First-principles data

triclinic FeCo₄Ni₇ [P-1] | GGA-PBEsol | lowest optical phonon at the zone centre (negative if imaginary): 130.2 cm⁻¹
trigonal NiRhF₆ [P312] | GGA-PBEsol | lowest optical phonon at the zone centre (negative if imaginary): 153.8 cm⁻¹
orthorhombic Ir₂RhAl₈ [Immm] | GGA-PBEsol | lowest optical phonon at the zone centre (negative if imaginary): 13.35 cm⁻¹
tetragonal CaNiPN [P4/nmm] | PET-OMat-S (machine-learned potential) | lowest optical phonon at the zone centre (negative if imaginary): 152.7 cm⁻¹